We ran r2SCAN meta-GGA on NiZnNa2O4 (#13) and found that its harmonic vibrational heat capacity per unit volume at 298 K calculated with r2SCAN is 3.23 MJ/(m³·K).
We ran derived from harmonic phonons (r2SCAN, with PBE+U's Born charges) on 1T-MnLi2O2 and found that its harmonic vibrational heat capacity per unit volume at 298 K calculated with r2SCAN is 3.44 MJ/(m³·K).
When CaF2 (#62) is calculated with r2SCAN meta-GGA, the harmonic vibrational heat capacity per unit volume at 298 K calculated with r2SCAN is 2.94 MJ/(m³·K).
When VAlB4 (Immm) is calculated with r2SCAN meta-GGA, the harmonic vibrational heat capacity per unit volume at 298 K calculated with r2SCAN is 3.04 MJ/(m³·K).
When PuMgO4 (#65) is calculated with derived from harmonic phonons (r2SCAN, with PBE+U's Born charges), the harmonic vibrational heat capacity per unit volume at 298 K calculated with r2SCAN is 2.66 MJ/(m³·K).
When Li2ZnO2 (P-3m1) is calculated with r2SCAN meta-GGA, the harmonic vibrational heat capacity per unit volume at 298 K calculated with r2SCAN is 3.58 MJ/(m³·K).
When MgCa3Li8F16 (#139) is calculated with r2SCAN meta-GGA, the harmonic vibrational heat capacity per unit volume at 298 K calculated with r2SCAN is 3.33 MJ/(m³·K).
When CuKF3 (#127) is calculated with r2SCAN meta-GGA, the harmonic vibrational heat capacity per unit volume at 298 K calculated with r2SCAN is 2.79 MJ/(m³·K).
When NbO (Pm-3m) is calculated with r2SCAN meta-GGA, the harmonic vibrational heat capacity per unit volume at 298 K calculated with r2SCAN is 2.65 MJ/(m³·K).
When delafossite CuGaO2 (R-3m) is calculated with r2SCAN meta-GGA, the harmonic vibrational heat capacity per unit volume at 298 K calculated with r2SCAN is 2.92 MJ/(m³·K).
When ZrLi2N2 (#164) is calculated with r2SCAN meta-GGA, the harmonic vibrational heat capacity per unit volume at 298 K calculated with r2SCAN is 2.90 MJ/(m³·K).
We ran derived from harmonic phonons (r2SCAN, with PBE+U's Born charges) on 1T-NiLi2O2 and found that its harmonic vibrational heat capacity per unit volume at 298 K calculated with r2SCAN is 3.62 MJ/(m³·K).